Simulation summary

Formula	Symmetry	Case	Functional	Remark	Result
Al4Pt4Ba	I4/m	-	PET-MAD-S 1.6 (machine-learned potential)	-	K_0 111 GPa
ordered Ga0.5Al0.5BP2	Pm	neutral Al(Ga) defect, supercell size: 64 atoms, reference: pure elements	DFT-HSE06	doubtful: it includes the strain energy of another functional's geometry	formation energy E_f -0.3 eV
InZrSeS (11-20)	R3m	7.2 Å thick film	DFT-PBEsol	-	N(E) within ~0.2 eV of E_F 0.435 states/eV per atom
Ru5Cr8	-	thin (10-11)-oriented layer, thickness: approx. 8 Å	DFT-r2SCAN	-	theoretical band gap 0.0 eV
LaZrPd2	P4/mmm	-	PET-OMat-S (machine-learned potential)	-	elastic stiffness constant C44 13.80 GPa; ν (Hill average) 0.391; v_L (polycrystal) 3.650 km/s; transverse sound velocity v_t of the polycrystalline aggregate 1.543 km/s; Debye temperature from elastic constants 186.1 K
Pd4ZrMg3	P4/mmm	neutral Zr(Pd) defect (8-fold site), supercell size: 32 atoms, reference: pure elements	MACE-MPA-0 (machine-learned potential)	-	formation energy E_f 2.8 eV
AuPtMg2Ba (1 0 0)	I4mm	4.4 Å thick film	DFT-HSE06	-	workfunction 2.8 eV
AgAuYCa	F-43m	-	DFT-PBEsol	-	N(E) within ~0.4 eV of E_F 0.650 states/eV per atom
Mo4Sc3 (1 0 0)	I4/mmm	4.8 Å thick film	DFT-r2SCAN	-	specific surface energy 2.2 J/m^2
CuNiSr2	R3m	-	MACE-MPA-0 (machine-learned potential)	-	average volume per atom 31 Å^3/atom
PtNiO3 (11-20)	R-3	5.1 Å thick film	r2SCAN+rVV10	not the ground state	largest local spin magnetic moment μ_spin 1.459 μ_B
YScPd	Pnma	-	DFT-r2SCAN	-	a-axis lattice constant 6.952 Å; lattice parameter b 4.697 Å; unit-cell edge length c 8.412 Å; density 5.810 g/cm³; mean nearest-neighbour (NN) spacing 2.716 Å; closest atom–atom distance 2.662 Å